a-InGaZnO (In:Ga:Zn = 2:3:1), O atom (bonded to 1 In, 1 Ga and 1 Zn at 1.84 to 2.08 Å), defect-free, quenched sample 4 by LAK on r²SCAN geometries (remark: such values missed their lab check; a learned potential made the glass) -> quadrupole coupling C_Q of ¹⁷O 3.49 MHz
a-Ga2O3, O atom (bonded to 3 Ga; 2.75 Å from the defect) at interstitial H (charge +1; as a hydroxyl; nearest metals Ga at 2.4 Å, Ga at 2.4 Å, Ga at 2.6 Å, Ga at 2.7 Å and Ga at 3.4 Å) by LAK on r²SCAN geometries (remark: such values missed their lab check; a learned potential made the glass) -> quadrupole coupling C_Q of ¹⁷O 5.91 MHz
amorphous In-Zn oxide (In:Zn = 5:1), O atom (bonded to 4 In at 2.07 to 2.37 Å), defect-free, quenched sample 4 by LAK on r²SCAN geometries (remark: such values missed their lab check; a learned potential made the glass) -> quadrupole coupling C_Q of ¹⁷O 2.13 MHz
amorphous In-Ga-Zn oxide (In:Ga:Zn = 2:1:3), O atom (bonded to 1 In, 1 Ga and 2 Zn; 2.76 Å from the defect) at an O vacancy holding one H (charge -1; as H on metal; the missing O was bonded to 2 In and 1 Ga; nearest metals Ga at 2.0 Å, In at 2.4 Å, In at 2.4 Å, Zn at 3.1 Å and Ga at 3.1 Å) by HSE06 on r²SCAN geometries (remark: such values missed their lab check; a learned potential made the glass; it may ionize in a larger cell; metals trap two of the electrons, and in HSE06 such forms are almost never as stable as charge +1; includes a lasting rearrangement of the glass; the sign means little, as η is near 1) -> quadrupole coupling C_Q of ¹⁷O -4.15 MHz
a-InGaZnO (In:Ga:Zn = 1:1:2), O atom (bonded to 2 Ga and 1 Zn; 2.80 Å from the defect) at an O vacancy holding two H (charge 0; as two H on metals; the missing O was bonded to 1 Ga and 2 Zn; nearest metals Ga at 1.9 Å, Zn at 1.9 Å, Zn at 2.1 Å, Zn at 3.1 Å and Ga at 3.3 Å) by HSE06 on r²SCAN geometries (remark: such values missed their lab check; a learned potential made the glass) -> quadrupole coupling C_Q of ¹⁷O 4.22 MHz
amorphous In-Zn-O with In:Zn = 1:1, O atom (bonded to 2 In and 2 Zn; 2.97 Å from the defect) at an O vacancy (charge 0; the missing O was bonded to 1 In and 2 Zn; nearest metals In at 1.2 Å, Zn at 1.8 Å, Zn at 1.8 Å, In at 3.4 Å and Zn at 3.5 Å) by LAK on r²SCAN geometries (remark: such values missed their lab check; a learned potential made the glass; the sign means little, as η is near 1) -> quadrupole coupling C_Q of ¹⁷O -1.89 MHz
amorphous In-Zn oxide (In:Zn = 1:2), O atom (bonded to 3 In and 1 Zn; 3.20 Å from the defect) at an O vacancy (charge +2; the missing O was bonded to 1 In and 3 Zn; nearest metals Zn at 1.6 Å, Zn at 2.2 Å, Zn at 2.2 Å, In at 3.2 Å and In at 3.3 Å) by HSE06 on r²SCAN geometries (remark: such values missed their lab check; a learned potential made the glass; includes a lasting rearrangement of the glass) -> quadrupole coupling C_Q of ¹⁷O 3.00 MHz
amorphous Ga-Zn-O with Ga:Zn = 1:2, O atom (bonded to 1 Ga and 3 Zn; to 1 Ga and 2 Zn without the defect; 3.54 Å from the defect) at an O vacancy with one H 2.1 Å away (charge +1; as H on metal; the missing O was bonded to 3 Ga; the metals nearest to the vacant site are Ga at 1.9 Å, Ga at 2.2 Å, Ga at 2.4 Å, Zn at 2.6 Å and Zn at 2.7 Å) by r²SCAN (remark: such values missed their lab check; a learned potential made the glass) -> quadrupole coupling C_Q of ¹⁷O 2.99 MHz, field-gradient asymmetry η 0.67
a-InGaZnO (In:Ga:Zn = 4:1:1), O atom (bonded to 3 In and 1 Zn at 2.02 to 2.18 Å), defect-free, quenched sample 5 by r²SCAN with semicore states (remark: such values missed their lab check; a learned potential made the glass) -> quadrupole coupling C_Q of ¹⁷O -2.60 MHz
a-In2O3, O atom (bonded to 3 In; 3.07 Å from the defect) at interstitial H (charge +1; as a hydroxyl; nearest metals In at 2.6 Å, In at 2.7 Å, In at 2.7 Å, In at 2.9 Å and In at 2.9 Å) by HSE06 on r²SCAN geometries (remark: such values missed their lab check; a learned potential made the glass) -> quadrupole coupling C_Q of ¹⁷O 5.87 MHz
amorphous In-Ga-Zn oxide (In:Ga:Zn = 1:4:1), O atom (bonded to 1 In and 2 Ga; 3.73 Å from the defect) at interstitial H (charge +1; as a hydroxyl; nearest metals Ga at 2.4 Å, Zn at 2.5 Å, In at 2.6 Å, In at 2.8 Å and Zn at 3.4 Å) by HSE06 on r²SCAN geometries (remark: such values missed their lab check; a learned potential made the glass) -> quadrupole coupling C_Q of ¹⁷O 4.46 MHz
a-InGaZnO (In:Ga:Zn = 5:1:6), O atom (neighbours Zn at 1.95 Å (which has 4 O), Zn at 1.98 Å (4 O), In at 2.13 Å (5 O), Zn at 2.21 Å (4 O); 2.35 Å from the defect) at an O vacancy (charge +2; the missing O was bonded to 2 In and 2 Zn; nearest metals In at 2.2 Å, Zn at 2.5 Å, Zn at 2.5 Å, Zn at 2.9 Å and Zn at 3.2 Å) by HSE06 on r²SCAN geometries (remark: such values missed their lab check; a learned potential made the glass; includes a lasting rearrangement of the glass) -> quadrupole coupling C_Q of ¹⁷O 2.22 MHz, field-gradient asymmetry η 0.65
amorphous In-Zn oxide (In:Zn = 1:5), O atom (bonded to 4 Zn at 1.92 to 2.03 Å), defect-free, quenched sample 5 by r²SCAN with semicore states (remark: such values missed their lab check; a learned potential made the glass) -> quadrupole coupling C_Q of ¹⁷O 1.10 MHz
amorphous In-Ga-Zn oxide (In:Ga:Zn = 1:1:4), O atom (bonded to 1 In, 1 Ga and 2 Zn at 1.88 to 2.24 Å), defect-free, quenched sample 5 by LAK on r²SCAN geometries (remark: such values missed their lab check; a learned potential made the glass) -> quadrupole coupling C_Q of ¹⁷O 2.63 MHz
amorphous In-Ga oxide (In:Ga = 3:1), O atom (bonded to 2 In and 1 Ga at 1.83 to 2.15 Å), defect-free, quenched sample 8 by LAK on r²SCAN geometries (remark: such values missed their lab check; a learned potential made the glass) -> quadrupole coupling C_Q of ¹⁷O 5.48 MHz
amorphous In-Ga-O with In:Ga = 1:5, O atom (bonded to 3 Ga; 2.15 Å from the defect) at an O vacancy (charge +2; the missing O was bonded to 1 In and 2 Ga; nearest metals Ga at 2.4 Å, Ga at 2.6 Å, In at 2.6 Å, In at 3.0 Å and Ga at 3.1 Å) by r²SCAN (remark: such values missed their lab check; a learned potential made the glass; includes a lasting rearrangement of the glass) -> quadrupole coupling C_Q of ¹⁷O 5.66 MHz, field-gradient asymmetry η 0.33
a-InGaZnO (In:Ga:Zn = 2:1:2), O atom (bonded to 2 In and 1 Ga; 3.98 Å from the defect) at an O vacancy holding one H (charge -1; as H on metal; the missing O was bonded to 3 In and 1 Ga; nearest metals Ga at 1.8 Å, In at 2.2 Å, In at 2.4 Å, In at 2.5 Å and Ga at 3.4 Å) by r²SCAN (remark: such values missed their lab check; a learned potential made the glass; it may ionize in a larger cell; metals trap two of the electrons, and in HSE06 such forms are almost never as stable as charge +1) -> quadrupole coupling C_Q of ¹⁷O 5.96 MHz, field-gradient asymmetry η 0.15
a-InGaZnO (In:Ga:Zn = 5:1:3), O atom (bonded to 3 In and 1 Ga; 3.42 Å from the defect) at an O vacancy holding one H (charge -1; as H on metal; the missing O was bonded to 2 In and 2 Zn; nearest metals In at 1.6 Å, In at 2.0 Å, Zn at 2.1 Å, Zn at 3.2 Å and Zn at 3.5 Å) by LAK on r²SCAN geometries (remark: such values missed their lab check; a learned potential made the glass; metals trap two of the electrons, and in HSE06 such forms are almost never as stable as charge +1) -> quadrupole coupling C_Q of ¹⁷O -2.67 MHz
low-density amorphous InGaZnO4 (5.24 g/cm³), O atom (neighbours Zn at 1.96 Å (which has 4 O), In at 2.09 Å (4 O), In at 2.15 Å (5 O), Zn at 2.26 Å (4 O); 3.34 Å from the defect) at an O vacancy holding two H (charge 0; as two H on metals; the missing O was bonded to 1 In, 1 Ga and 1 Zn; nearest metals Ga at 1.7 Å, Zn at 2.0 Å, In at 2.6 Å, Zn at 3.0 Å and In at 3.6 Å) by HSE06 on r²SCAN geometries (remark: such values missed their lab check; a learned potential made the glass; includes a lasting rearrangement of the glass) -> quadrupole coupling C_Q of ¹⁷O 4.42 MHz, field-gradient asymmetry η 0.15
a-InGaZnO (In:Ga:Zn = 2:1:1), O atom (bonded to 2 In, 1 Ga and 1 Zn; 3.38 Å from the defect) at an O vacancy with one H 2.6 Å away (charge -1; as H on metal; the missing O was bonded to 1 In, 1 Ga and 2 Zn; the metals nearest to the vacant site are Ga at 1.6 Å, In at 1.7 Å, Zn at 2.2 Å, Zn at 2.3 Å and Zn at 3.6 Å) by r²SCAN (remark: such values missed their lab check; a learned potential made the glass; metals trap two of the electrons, and in HSE06 such forms are almost never as stable as charge +1) -> quadrupole coupling C_Q of ¹⁷O -1.55 MHz, field-gradient asymmetry η 0.62
amorphous In-Ga-Zn oxide (In:Ga:Zn = 1:2:1), O atom (bonded to 1 In, 1 Ga and 2 Zn; 3.27 Å from the defect) at interstitial H (charge +1; as a hydroxyl; nearest metals Ga at 2.5 Å, Ga at 2.5 Å, Zn at 2.9 Å, In at 3.0 Å and In at 4.0 Å) by LAK on r²SCAN geometries (remark: such values missed their lab check; a learned potential made the glass; includes a lasting rearrangement of the glass) -> quadrupole coupling C_Q of ¹⁷O 1.30 MHz
amorphous Ga-Zn-O with Ga:Zn = 1:1, O atom (bonded to 1 Ga and 2 Zn; 3.56 Å from the defect) at interstitial H (charge -1; as a hydroxyl; nearest metals Ga at 2.3 Å, Zn at 2.4 Å, Zn at 2.6 Å, Zn at 2.7 Å and Zn at 2.9 Å) by r²SCAN (remark: such values missed their lab check; a learned potential made the glass; metals trap two of the electrons) -> quadrupole coupling C_Q of ¹⁷O 3.40 MHz, field-gradient asymmetry η 0.83
a-InGaZnO (In:Ga:Zn = 3:2:1), O atom (neighbours Ga at 1.81 Å (which has 4 O), Zn at 1.94 Å (3 O), In at 2.09 Å (5 O); 2.86 Å from the defect) at an O vacancy (charge 0; the missing O was bonded to 1 Ga and 3 Zn; nearest metals Zn at 1.6 Å, Ga at 1.7 Å, Zn at 2.3 Å, Zn at 2.5 Å and In at 3.2 Å) by HSE06 on r²SCAN geometries (remark: such values missed their lab check; a learned potential made the glass) -> quadrupole coupling C_Q of ¹⁷O 5.03 MHz, field-gradient asymmetry η 0.31
amorphous Ga-Zn-O with Ga:Zn = 2:1, O atom (bonded to 1 Ga and 2 Zn; 2.94 Å from the defect) at an O vacancy (charge +2; the missing O was bonded to 2 Ga and 1 Zn; nearest metals Ga at 1.9 Å, Ga at 2.2 Å, Zn at 2.5 Å, Ga at 3.4 Å and Ga at 3.5 Å) by HSE06 on r²SCAN geometries (remark: such values missed their lab check; a learned potential made the glass) -> quadrupole coupling C_Q of ¹⁷O 5.47 MHz
amorphous In-Ga-O with In:Ga = 1:1, O atom (bonded to 1 In and 2 Ga at 1.88 to 2.23 Å), defect-free, quenched sample 5 by r²SCAN with semicore states (remark: such values missed their lab check; a learned potential made the glass) -> quadrupole coupling C_Q of ¹⁷O 5.07 MHz
amorphous Ga-Zn oxide (Ga:Zn = 5:1), O atom (bonded to 3 Ga at 1.86 to 1.90 Å), defect-free, quenched sample 6 by r²SCAN with semicore states (remark: such values missed their lab check; a learned potential made the glass) -> quadrupole coupling C_Q of ¹⁷O 5.74 MHz
amorphous In-Ga-O with In:Ga = 1:2, O atom (bonded to 1 In and 2 Ga; 2.99 Å from the defect) at an O vacancy holding one H (charge -1; as H on metal; the missing O was bonded to 1 In and 2 Ga; nearest metals Ga at 1.5 Å, In at 1.6 Å, Ga at 2.3 Å, Ga at 3.3 Å and In at 3.4 Å) by HSE06 on r²SCAN geometries (remark: such values missed their lab check; a learned potential made the glass; metals trap two of the electrons, and in HSE06 such forms are almost never as stable as charge +1) -> quadrupole coupling C_Q of ¹⁷O -4.62 MHz
amorphous In-Zn-O with In:Zn = 2:1, O atom (bonded to 4 In; 3.43 Å from the defect) at an O vacancy (charge 0; the missing O was bonded to 4 In; nearest metals In at 1.7 Å, In at 2.4 Å, In at 2.5 Å, In at 2.8 Å and Zn at 3.7 Å) by HSE06 on r²SCAN geometries (remark: such values missed their lab check; a learned potential made the glass; includes a lasting rearrangement of the glass) -> quadrupole coupling C_Q of ¹⁷O -2.86 MHz
amorphous In-Ga-O with In:Ga = 2:1, O atom (bonded to 1 In and 2 Ga; 2.85 Å from the defect) at an O vacancy with one H 4.4 Å away (charge +1; as H on metal; the missing O was bonded to 1 In and 2 Ga; the metals nearest to the vacant site are Ga at 2.1 Å, Ga at 2.5 Å, In at 2.7 Å, In at 3.1 Å and Ga at 3.2 Å) by HSE06 on r²SCAN geometries (remark: such values missed their lab check; a learned potential made the glass) -> quadrupole coupling C_Q of ¹⁷O 5.87 MHz
amorphous In-Zn-O with In:Zn = 1:3, O atom (bonded to 2 In and 2 Zn; 3.30 Å from the defect) at interstitial H (charge +1; as a hydroxyl; nearest metals Zn at 2.3 Å, Zn at 2.4 Å, In at 2.6 Å, In at 2.8 Å and In at 2.9 Å) by HSE06 on r²SCAN geometries (remark: such values missed their lab check; a learned potential made the glass) -> quadrupole coupling C_Q of ¹⁷O -2.99 MHz
a-InGaZnO (In:Ga:Zn = 3:1:1), O atom (bonded to 3 In; 2.59 Å from the defect) at interstitial H (charge +1; as a hydroxyl; nearest metals In at 2.5 Å, Ga at 2.6 Å, In at 2.7 Å, In at 2.7 Å and In at 2.7 Å) by HSE06 on r²SCAN geometries (remark: such values missed their lab check; a learned potential made the glass) -> quadrupole coupling C_Q of ¹⁷O 6.92 MHz
amorphous Ga-Zn oxide (Ga:Zn = 1:5), O atom (bonded to 1 Ga and 3 Zn; 2.62 Å from the defect) at an O vacancy (charge 0; the missing O was bonded to 2 Ga and 1 Zn; nearest metals Ga at 1.3 Å, Ga at 1.5 Å, Zn at 2.6 Å, Zn at 3.1 Å and Zn at 3.1 Å) by HSE06 on r²SCAN geometries (remark: such values missed their lab check; a learned potential made the glass) -> quadrupole coupling C_Q of ¹⁷O 2.97 MHz